[ωB97X-D3(BJ)] transition state of the gas-phase ligand exchange Co(EtCp)2 + AlH3 → CoH(EtCp) + AlH2(EtCp), doublet path, step 1 of 2: absolute frequency of the imaginary mode = 304 1/cm, Co–Al distance for the extra bond between the two reactants = 2.87 Å, Mayer bond order for the additional inter-reactant Co-Al bond = 0.16, sum of Hirshfeld charges on the atoms of the first reactant = 0.27 e, net spin population on the first reactant fragment = 0.99
[r²SCAN] BAs (F-43m), in compression along [110], other stresses relaxed: minimum B–As distance at maximum stress among atoms that are neighbors in the unstrained crystal = 1.96 Å, longest B-As distance at maximum stress among pairs that are neighbours in the undeformed lattice = 2.04 Å
[r2SCAN+rVV10] cluster of 3 In atoms on α-cristobalite SiO2(101) terminated by 2.4 OSi(CH3)3 and 2.4 OH groups per square nanometer, lowest heaped or upright form (remark: may include a change of the surface itself; an atom lies within the surface): shortest In-In internuclear distance in the cluster = 2.90 Å, shortest distance to a surface O atom = 2.79 Å, overall charge state of the cluster from Bader charge analysis = 0.22 e, sum of the Hirshfeld spin moments of the cluster atoms = 2.5 μB, adhesion energy relative to the free cluster frozen in its supported geometry (positive = bound) = 0.64 eV
[RPBE on r2SCAN geometries] NbB2 (P6/mmm), vacancy-assisted Na migration, on Nb's site, paired with a vacancy of Nb (remark: not checked against measurements): binding energy of the solute–vacancy pair (positive values mean binding) = 0.02 eV
[r²SCAN] wurtzite ZnO (P63mc), vacancy of O next to a vacancy of Zn, net spin 1 μB at charge +1 and 0 μB at charge 0 (remark: one charge would lose its carrier to a band; such barriers missed their lab check, and real ones can be far lower): classical thermal barrier for electron capture from the 1D configuration-coordinate model, starting charge state +1 = 0.71 eV, Marcus barrier for conduction-band electron capture by the +1 charge state = 0.94 eV, classical barrier to hole trapping by the defect in charge state 0, from configuration-coordinate curves = 0.07 eV, hole capture barrier from Marcus theory (initial charge state 0) = 0.07 eV
[r²SCAN] Rh (Fm-3m), cleavage through a sheet of Ta on Rh sites in the (111) plane, 4.0 Ta per nm² or 1 per 4 primitive cells of the plane, neutral cell, cut between atomic planes 2.19 Å apart (remark: r2SCAN probably overstates the clean faces' magnetism): cohesive stress at a rigid separation of 2.2 Å = 5.59 GPa
[transition-state theory on RPBE with r2SCAN+rVV10's prefactor] a single In adatom at a B step (with a triangular microfacet) of Ir(111) (remark: the same calculation in r2SCAN+rVV10 missed its lab check on barriers; only a scale, as the barrier is under 3 kT): hop frequency per pathway on the terrace at 25 °C = 2.4e+11 s⁻¹, hop frequency per pathway on the terrace at 100 °C = 3.3e+11 s⁻¹, hop frequency per pathway on the terrace at 250 °C = 4.8e+11 s⁻¹, hop frequency per pathway on the terrace at 400 °C = 5.9e+11 s⁻¹
[r2SCAN ΔSCF on r2SCAN+rVV10 geometries] clean NiSi(010) (Pnma setting, b the shortest axis), surface Si atom (bonded to 4 Ni and Si, and to Al of the adsorbate; 0.1 Å above the adsorbate-free surface's top heavy atom) beside intact adsorbed AlHMe2, coverage 0.89 per nm² (remark: its lab check passed, but had no case like this; the thin slab distorts; the surface is metastable, as it has a lower form; partly dissociated, with a bond stretched by over 18%; at best metastable, as a reacted form is lower): EB(Si 2p3/2) (EF = 0, calibrated to one experimental line) = 98.71 eV, Si 2p3/2 binding energy shift relative to the substrate peak = -0.85 eV, initial-state Si 2p3/2 chemical shift referenced to the substrate signal = -0.74 eV, final-state term of ΔEB(Si 2p3/2) relative to the substrate peak = -0.11 eV